Computed values

DFT (PBEsol) gives B19 AuCd [Pmma] a resistivity at 300 K of a square wire 8 nm wide of 16.9 μΩ cm. DFT (PBEsol) gives YH [P-3m1] a resistivity at 300 K of a square wire 8 nm wide of 36.9 μΩ cm.